{"formula": "clean (010) surface of orthorhombic NiSi (Pnma, b < a and b < c)", "case": "reaction [C4H9S]* + Hf(NMe2)4 → NMe2* + [C4H9S]Hf(NMe2)3 (Hf(NMe2)4 = tetrakis(dimethylamido)hafnium) at a full inhibitor layer of butanethiol (bound by BuSH → C4H9S* + H*; 4.4 per nm²), 1.13 nm² surface unit cell, gas-phase pressure of 10 Pa", "xc": "transition-state theory on rev-vdW-DF2//r2SCAN+rVV10", "remark": "not checked against measurements; crowded by its periodic images; from a constrained structure, not a true saddle; the slab has a lower form; with estimated vibrations", "log10(k/s⁻¹) from the adsorbed state at 250 °C": -35.2}
{"formula": "hydroxylated m-ZrO2(-111) with 4.5 × 10¹⁴ bridging OH/cm²", "case": "reaction O-H* + HfCp2Cl2 → O-Hf(C5H5)Cl2* + CpH (HfCp2Cl2 = dichlorobis(cyclopentadienyl)hafnium), 1.33 nm² surface unit cell, gas-phase pressure of 10 Pa", "xc": "transition-state theory on rev-vdW-DF2//r2SCAN+rVV10", "remark": "this method missed its lab check on sticking probabilities; a higher saddle may lie on the way; a lower path may exist; other bonds change too", "log10 of the reverse rate constant in s⁻¹ at 250 °C": 9.6, "log10 of the reactive sticking coefficient at 250 °C": -2.2}
{"formula": "clean W(110)", "case": "HfCl4 adsorbed on a full inhibitor layer of phenol (bound by phenol → C6H5O* + ½ H2; 2.7 per nm²), less one molecule per cell,, cell footprint 1.48 nm²", "xc": "r2SCAN+rVV10", "remark": "not checked against measurements", "E_ads of the molecule (negative = bound) [eV]": -2.73}
{"formula": "TiN(111), with a full layer of O in the places of the next N, and H on one O in three, carrying the product of Ru(chd)(CO)3 → Ru(chd)(CO)2* + CO", "case": "reaction Ru(chd)(CO)2* + H2 → Ru(chd)(CO)(H2)* + CO, 0.93 nm² surface unit cell, gas-phase pressure of 10 Pa", "xc": "transition-state theory on optB88-vdW//r2SCAN+rVV10", "remark": "not checked against measurements; the ligand could probably leave far faster unaided; the saddle may be that of another motion; with estimated vibrations", "log10(k/s⁻¹) from the adsorbed state at 250 °C": -5.5}
{"formula": "dried a-SiO2 with strained, exposed Si sites and 1.4 free OH/nm²", "case": "reaction [C2H6N]* + Ru(tmm)(CO)3 → [C2H6N]Ru(tmm)(CO)2* + CO (Ru(tmm)(CO)3 = tricarbonyl(trimethylenemethane)ruthenium) at a full inhibitor layer of (dimethylamino)trimethylsilane (bound by SiMe3(NMe2) → SiC3H9* + C2H6N*; 0.7 per nm²), cell footprint 1.45 nm²", "xc": "HSE06-D3(BJ)//r2SCAN+rVV10", "remark": "not checked against measurements; an unconfirmed saddle; one patch of a glass that a learned potential made; the slab has a lower form", "E_TS − E(separated reactants) [eV]": 1.51, "reaction barrier from the adsorbed state [eV]": 2.30}
{"formula": "bare Pt(111)", "case": "reaction MoCl5 → MoCl4* + Cl* at a full inhibitor layer of butanal (bound by butanal → C4H7O* + ½ H2; 5.4 per nm²), 1.67 nm² cell", "xc": "rev-vdW-DF2//r2SCAN+rVV10", "remark": "not checked against measurements; the adsorbed precursor is ionized, so this holds only at about one per cell; the inhibitors move aside, over an unknown barrier; the reference layer relaxed to a lower form", "reaction barrier from the adsorbed state [eV]": 1.86}
{"formula": "amorphous HfO2 with 6.7 OH/nm²", "case": "reaction Hf(NO3)4 → Hf(NO3)3* + NO3* at a full inhibitor layer of (dimethylamino)trimethylsilane (bound by SiMe3(NMe2) + H* → SiC3H9* + C2H7N; 2.5 per nm²), less one molecule per cell,, 1.19 nm² surface unit cell, gas-phase pressure of 10 Pa", "xc": "transition-state theory on optB88-vdW//r2SCAN+rVV10", "remark": "not checked against measurements; one patch of a glass that a learned potential made; with estimated vibrations", "Arrhenius activation energy of the reaction from the adsorbed state at 250 °C [eV]": 0.32, "log10(k/s⁻¹) from the adsorbed state at 250 °C": 10.0, "log10 of the reverse rate constant in s⁻¹ at 250 °C": 8.9, "log₁₀ of the forward reaction rate per surface site (s⁻¹) at 250 °C, back reaction ignored": 4.0}
{"formula": "OH-terminated wz-CoO(0001), 5.7 bridge-bonded OH per nm², a model for cobalt's native oxide", "case": "reaction Ru(tmm)(CO)3 → Ru(tmm)(CO)2* + CO (Ru(tmm)(CO)3 = tricarbonyl(trimethylenemethane)ruthenium) at a full inhibitor layer of ethanol (bound by EtOH + OH* → C2H5O* + H2O; 5.7 per nm²), 1.40 nm² surface unit cell, gas-phase pressure of 10 Pa", "xc": "transition-state theory on rev-vdW-DF2//r2SCAN+rVV10", "remark": "not checked against measurements; from a constrained structure, not a true saddle; the final products' energy is unknown; the inhibitors move aside, over an unknown barrier; this method nearly closes the oxide's gap; with estimated vibrations", "log10 of net reaction events per site per second at 150 °C, disregarding competing reactions": -45.8, "log10 of net reaction events per site per second at 250 °C, disregarding competing reactions": -37.2, "log10 of net reaction events per site per second at 350 °C, disregarding competing reactions": -31.3}
{"formula": "clean Cu(111)", "case": "reaction AlEt3 → AlEt2* + Et* (AlEt3 = triethylaluminium) at a full inhibitor layer of aniline (bound by aniline → C6H6N* + ½ H2; 5.4 per nm²), less one molecule per cell,, 1.48 nm² surface unit cell, gas-phase pressure of 10 Pa", "xc": "transition-state theory on optB88-vdW//r2SCAN+rVV10", "remark": "not checked against measurements; from a constrained structure, not a true saddle; with estimated vibrations", "log10(k/s⁻¹) from the adsorbed state at 250 °C": -22.1}
{"formula": "Si(100)-(2×1), with one NH2 and one H on each dimer, and every NH2 on the same side of the row", "case": "reaction N-H* + HfCp(NMe2)3 → N-Hf(NMe2)3* + CpH (HfCp(NMe2)3 = (cyclopentadienyl)tris(dimethylamido)hafnium), 1.18 nm² cell, gas at 10 Pa", "xc": "transition-state theory on r2SCAN+rVV10", "remark": "this method missed its lab check on sticking probabilities; a higher saddle may lie on the way; crowded by its periodic images; with estimated vibrations", "log10 of net reaction events per site per second at 150 °C, disregarding competing reactions": -15.1, "log10 of net reaction events per site per second at 250 °C, disregarding competing reactions": -13.2, "log10 of net reaction events per site per second at 350 °C, disregarding competing reactions": -11.8, "log10 of net reaction events per site per second at 450 °C, disregarding competing reactions": -10.9}
{"formula": "clean Ru(0001)", "case": "reaction [C8H19O3P]* + Ru(tmm)(CO)3 → [C8H19O3P]Ru(tmm)(CO)2* + CO (Ru(tmm)(CO)3 = tricarbonyl(trimethylenemethane)ruthenium) at a full inhibitor layer of octylphosphonic acid (bound by OctPO3H2 → PC8H18O3* + ½ H2; 5.7 per nm²), 1.57 nm² surface unit cell, gas-phase pressure of 10 Pa", "xc": "transition-state theory on r2SCAN+rVV10", "remark": "not checked against measurements; a structure isn't fully relaxed; an inhibitor lifts off the surface, over an unknown barrier; from a constrained structure, not a true saddle; with estimated vibrations", "Arrhenius activation energy of the reaction from the adsorbed state at 250 °C [eV]": 3.97, "log10(A / s⁻¹) for the reaction from the adsorbed state at 250 °C": 12.5, "log10(k/s⁻¹) from the adsorbed state at 250 °C": -25.8, "log10 of the reactive sticking coefficient at 250 °C": -41.2}
{"formula": "hydroxylated wurtzite ZnO(0001), with 5.6 bridging OH per nm²", "case": "reaction O-[C3H9Si]* + Ru(EtCp)2 → O-Ru(EtCp)* + [C3H9Si]EtCp (Ru(EtCp)2 = bis(ethylcyclopentadienyl)ruthenium) at a full inhibitor layer of (dimethylamino)trimethylsilane (bound by SiMe3(NMe2) + H* → SiC3H9* + C2H7N; 2.8 per nm²), less one molecule per cell,, 1.44 nm² cell, gas at 10 Pa", "xc": "transition-state theory on r2SCAN+rVV10", "remark": "not checked against measurements; from a constrained structure, not a true saddle; the polar slab has an unscreened field; with estimated vibrations", "log10(A / s⁻¹) for the reaction from the adsorbed state at 250 °C": 12.9, "log10(k/s⁻¹) from the adsorbed state at 250 °C": -34.8}
{"formula": "dimerized Ge(100)-(2×1) surface saturated with one H atom per dimer atom", "case": "reaction PCl3 → PCl2* + Cl*, 1.28 nm² surface unit cell, gas-phase pressure of 10 Pa", "xc": "transition-state theory on optB88-vdW//r2SCAN+rVV10", "remark": "r2SCAN+rVV10 missed its lab check on sticking probabilities; a structure isn't fully relaxed; an approximate top, which may be no true saddle; other bonds change too; the product can fall back, so it assumes a further step that takes 1 s; the saddle may be that of another motion", "log10 of net reaction events per site per second at 150 °C, disregarding competing reactions": -10.9, "log10 of net reaction events per site per second at 250 °C, disregarding competing reactions": -8.9, "log10 of net reaction events per site per second at 350 °C, disregarding competing reactions": -8.9, "log10 of net reaction events per site per second at 450 °C, disregarding competing reactions": -9.4}
{"formula": "amorphous Ta2O5 with 4.7 OH per nm², carrying the product of Ru(PhEt)(Et-chd) → RuC8H12* + C8H10* (and then C8H10 leaves to the gas)", "case": "reaction Ru(Et-chd)* + H2 → Ru(H2)* + Et-chd (with the co-reactant's H-H bond parted), 1.27 nm² cell, gas at 10 Pa", "xc": "transition-state theory on r2SCAN+rVV10", "remark": "not checked against measurements; a barrierless path may exist; a higher saddle may lie on the way; a lower path may exist; one patch of a glass that a learned potential made; the precursor's own reaction is doubtful; the slab has a lower form", "log10 of the reactive sticking coefficient at 250 °C": -14.0}
{"formula": "amorphous InGaZnO4 with 6.9 OH/nm²", "case": "reaction Ru(PhEt)(Et-chd) → Ru(PhEt)* + Et-chd (Ru(PhEt)(Et-chd) = (1-ethyl-1,4-cyclohexadiene)(ethylbenzene)ruthenium), cell footprint 1.16 nm²", "xc": "r2SCAN+rVV10", "remark": "not checked against measurements; one patch of a glass that a learned potential made; the slab has a lower form", "E(adsorbed products) − E(separated reactants) [eV]": -0.34, "E(separated products) − E(separated reactants) [eV]": 0.50, "reaction energy from the separated reactants to the separated products, with the surface annealed [eV]": 0.14, "byproduct desorption energy, E_des [eV]": 0.83}
{"formula": "clean Mo(110)", "case": "reaction MoO2Br2 → MoOBr2* + O* at a full inhibitor layer of butanethiol (bound by BuSH → C4H9S* + ½ H2; 5.9 per nm²), 1.54 nm² surface unit cell, gas-phase pressure of 10 Pa", "xc": "transition-state theory on rev-vdW-DF2//r2SCAN+rVV10", "remark": "not checked against measurements; from a constrained structure, not a true saddle; the adsorbed precursor is ionized, so this holds only at about one per cell; the inhibitors move aside, over an unknown barrier; the top may be a constrained point on the way into the layer; with estimated vibrations", "log10 of net reaction events per site per second at 250 °C, disregarding competing reactions": -19.3, "log10 of net reaction events per site per second at 400 °C, disregarding competing reactions": -15.2, "log10 of net reaction events per site per second at 550 °C, disregarding competing reactions": -12.5}
{"formula": "Si0.5Ge0.5(100)-(2×1), with one H on each dimer atom versus methylated amorphous SiO2 (a model of SiOCH), with 2.8 Si-CH3 and 1.4 OH per nm²", "case": "initial uptake of tricarbonyl(2,3-dimethylbutadiene)ruthenium with no inhibitor, partial pressure of the precursor: 10 Pa", "xc": "transition-state theory on rev-vdW-DF2//r2SCAN+rVV10 (no better than guessing on published processes)", "remark": "this method missed its lab check on sticking probabilities; first steps on ideal surfaces, not a film's selectivity; one patch of a glass that a learned potential made; the limits are for a further step that takes 1 s or no time; the slab may have a lower form; this approach missed its lab check on selectivity; uptake on H-terminated SiGe may be too low; uptake on SiOCH may be too low", "lower bound on log₁₀ of the uptake rate on H-passivated SiGe relative to that on SiOCH (T = 250 °C)": -2.4, "lower bound on log₁₀ of the uptake rate on H-passivated SiGe relative to that on SiOCH (T = 350 °C)": -1.6, "upper limit at 250 °C of the common logarithm of the rate of uptake on SiGe with H termination normalised to that on SiOCH": 0.0, "upper limit at 350 °C of the common logarithm of the rate of uptake on SiGe with H termination normalised to that on SiOCH": 0.8}
{"formula": "bare tetragonal W2N(001) (β-Mo2N structure type)", "case": "reaction Ru(EtCp)2 → C14H17Ru* + H* (by C-H scission, on the surface's metal atoms; Ru(EtCp)2 = bis(ethylcyclopentadienyl)ruthenium) at a full inhibitor layer of (dimethylamino)trimethylsilane (bound by SiMe3(NMe2) → SiC5H14N* + ½ H2; 2.0 per nm²), less one molecule per cell,, 1.46 nm² surface unit cell, gas-phase pressure of 10 Pa", "xc": "transition-state theory on optB88-vdW//r2SCAN+rVV10", "remark": "not checked against measurements; an unconfirmed saddle; its electronic state is in doubt; the slab has a lower form; with estimated vibrations", "Arrhenius activation energy of the reaction from the adsorbed state at 250 °C [eV]": 0.44, "log10(k/s⁻¹) from the adsorbed state at 250 °C": 8.9, "log10 of the reverse rate constant in s⁻¹ at 250 °C": 0.9, "log10 of the reactive sticking coefficient at 250 °C": -0.2}
{"formula": "model native oxide of Mo: a-MoO3, 4.1 OH nm⁻²", "case": "reaction O-H* + HfCl4 → O-HfCl3* + HCl at a full inhibitor layer of bis(dimethylamino)dimethylsilane (bound by SiMe2(NMe2)2 + H* → SiC4H12N* + C2H7N; 2.0 per nm²), less one molecule per cell,, cell footprint 1.46 nm²", "xc": "optB88-vdW//r2SCAN+rVV10", "remark": "not checked against measurements; one patch of a glass that a learned potential made", "E(adsorbed products) − E(separated reactants) [eV]": -0.82, "E(separated products) − E(separated reactants) [eV]": -0.44}
{"formula": "disordered RuO2 layer on Ru(0001), with 3.8 OH per nm² (a model of ruthenium's native oxide)", "case": "H2 adsorbed on a full inhibitor layer of butanethiol (bound by BuSH + OH* → C4H9S* + H2O; 3.8 per nm²), 1.57 nm² surface unit cell, gas-phase pressure of 10 Pa", "xc": "transition-state theory on optB88-vdW//r2SCAN+rVV10", "remark": "r2SCAN+rVV10 missed its lab check on layers' densities and losses; a structure isn't fully relaxed; its electronic state is in doubt; one patch of a glass that a learned potential made", "log10 θ_eq of the intact molecule at 250 °C, neglecting reactions": -9.5}
{"formula": "β-Si3N4(0001) (surface coverage per nm²: 6.0 Cl, 6.0 NH)", "case": "reaction MoCl5 → MoCl4(Cl)* + Cl* (in which the surface's Si-Cl bond parts, with what it took from the surface in brackets), 1.50 nm² surface unit cell, gas-phase pressure of 10 Pa", "xc": "transition-state theory on rev-vdW-DF2//r2SCAN+rVV10", "remark": "this method missed its lab check on sticking probabilities", "Arrhenius activation energy of the reaction from the adsorbed state at 250 °C [eV]": 1.71, "log10(k/s⁻¹) from the adsorbed state at 250 °C": -4.7, "log10 of the reverse rate constant in s⁻¹ at 250 °C": -4.5, "log10 of the reactive sticking coefficient at 250 °C": -19.1}
{"formula": "clean distorted cubic-phase TaN(100)", "case": "inhibitor layer of ethanol (bound by EtOH → C2H5O* + ½ H2), cell footprint 1.54 nm²", "xc": "optB88-vdW//r2SCAN+rVV10", "remark": "r2SCAN+rVV10 missed its lab check on layers' densities and losses; its electronic state is in doubt", "maximum coverage before sites run out or added molecules gain over 0.9 eV less than the first [molecules per nm²]": 7.8}
{"formula": "Cl-covered Si0.5Ge0.5(100)-(2×1) in which both atoms of every dimer carry one Cl each", "case": "SiH3Cl adsorbed, cell footprint 1.22 nm²", "xc": "transition-state theory on optB88-vdW//r2SCAN+rVV10", "remark": "not checked against measurements; one random arrangement of the alloy", "log10(k_des/s⁻¹) for molecular desorption at 150 °C": 12.8}
{"formula": "amorphous Al2O3 with 7.2 OH per nm²", "case": "reaction O-H* + MoCl5 → O-MoCl4* + HCl at a full inhibitor layer of trimethoxy(phenyl)silane (bound by SiPh(OMe)3 + H* → SiC8H11O2* + CH4O; 1.8 per nm²), less one molecule per cell,, 1.11 nm² cell", "xc": "r2SCAN+rVV10", "remark": "one patch of a glass that a learned potential made; the slab has a lower form", "Bader partial charge on the reacting O atom in the transition-state structure [e]": -1.22, "Bader partial charge on the reacting H atom in the transition-state structure [e]": 0.50, "Bader partial charge on the reacting Mo atom in the transition-state structure [e]": 2.20, "Bader partial charge on the reacting Cl atom in the transition-state structure [e]": -0.54}
{"formula": "bare Rh(111)", "case": "reaction [C4H9S]* + MoO2Cl2 → Cl* + [C4H9S]MoO2Cl at a full inhibitor layer of butanethiol (bound by BuSH → C4H9S* + ½ H2; 7.0 per nm²), less one molecule per cell,, 0.99 nm² cell, gas at 10 Pa", "xc": "transition-state theory on optB88-vdW//r2SCAN+rVV10", "remark": "not checked against measurements; from a constrained structure, not a true saddle; its electronic state is in doubt; r2SCAN+rVV10's magnetism here may be an artefact; the reference layer relaxed to a lower form; the separated products may be too high; the top may be a constrained point on the way into the layer; with estimated vibrations", "log10 of net reaction events per site per second at 250 °C, disregarding competing reactions": -11.8, "log10 of net reaction events per site per second at 400 °C, disregarding competing reactions": -9.2, "log10 of net reaction events per site per second at 550 °C, disregarding competing reactions": -7.4}
{"formula": "AlN(0001), with NH2 on three in four of the top Al atoms and NH3 on the rest, carrying the product of N-H* + Ru(dmpd)2 → N-Ru(dmpd)* + Hdmpd", "case": "reaction Ru(dmpd)* + H2 → RuH* + Hdmpd, 1.00 nm² surface unit cell, gas-phase pressure of 10 Pa", "xc": "transition-state theory on rev-vdW-DF2//r2SCAN+rVV10", "remark": "not checked against measurements; a structure isn't fully relaxed; the polar slab has an unscreened field; the precursor's own reaction is doubtful; the product can fall back, so it assumes a further step that takes 1 s; the reference surface relaxed to a lower form; the saddle may be that of another motion", "log10 of net reaction events per site per second at 150 °C, disregarding competing reactions": -17.0, "log10 of net reaction events per site per second at 250 °C, disregarding competing reactions": -15.6, "log10 of net reaction events per site per second at 350 °C, disregarding competing reactions": -14.6, "log10 of net reaction events per site per second at 450 °C, disregarding competing reactions": -12.4}